Computed values

Crystal & Symmetry & Theory & Partially screened Coulomb interaction U of the frontier d bands (cRPA) [eV] & cRPA Hund's coupling J for the frontier d bands [eV] & Frontier d-band interaction-to-bandwidth ratio U/W (cRPA) & Ratio of the intersite electron-transfer energy cost to the hopping-induced orbital broadening \\
\hline
RbCuF₄ & No. 140 & constrained RPA (on PBEsol's bands without spin) & 3.7 & 0.42 & 1.82 & 1.86 \\